The (0001) surface of La3YO6 (space group R-3) was studied in r2SCAN, where its γ_surf equals 1.0 J m-2. the ZnMn2Ti3(PO4)6(2-1-16) surface (space group R3) was studied in r2SCAN (remark: perhaps lowered by a distortion), where its γ_surf equals 0.8 J m-2.